Compound  Space group  System  Functional  Remark  Result
BaMg4Si3  P4/mmm, No. 123  negative charge carriers (e⁻)  HSE06 + spin-orbit coupling  -  Seebeck coefficient at 300 K (doping 1e+18 per cm³) 31 μV/K; Seebeck coefficient at 300 K (doping 1e+19 per cm³) 30 μV/K; Seebeck coefficient at 300 K (doping 1e+20 per cm³) 15 μV/K; Seebeck coefficient at 300 K (doping 1e+21 per cm³) -19 μV/K
stannite Cu2CdSiTe4  I-42m, No. 121  -  r²SCAN+rVV10  -  rms displacement along one axis at 0 K (Cu) 0.053 Å; rms displacement along one axis at 0 K (Cd) 0.047 Å; rms displacement along one axis at 0 K (Si) 0.050 Å; rms displacement along one axis at 0 K (Te) 0.040 Å
Ba2SrCaS4  P2/m, No. 10  -  r²SCAN+rVV10  -  vibrational free energy (50 K) 28 meV/atom; vibrational free energy (100 K) 24 meV/atom; vibrational free energy (200 K) 4 meV/atom; vibrational free energy (298 K) -27 meV/atom; vibrational free energy (600 K) -166 meV/atom; vibrational free energy (1000 K) -410 meV/atom
CaAs  P-62m, No. 189  negative charge carriers (e⁻)  r²SCAN + spin-orbit coupling  The undoped crystal's own electrons and holes change the coefficient by 10 μV/K or more up to 10¹⁹ per cm³ at 300 K, up to 10²⁰ at 600 K and up to 10²⁰ at 900 K, and the second set's often at heavier doping and lower temperature too. Those values hang on the gap, and on giving electrons and holes the same relaxation time. r2SCAN can close a real gap. HSE06 gives these bands a gap of 0.27 eV  highest power factor over relaxation time (with a coefficient of at least 100 microvolt per K, 300 K) 19 ×10¹⁰ W/(m K² s); highest power factor over relaxation time (with a coefficient of at least 100 microvolt per K, 600 K) 54 ×10¹⁰ W/(m K² s)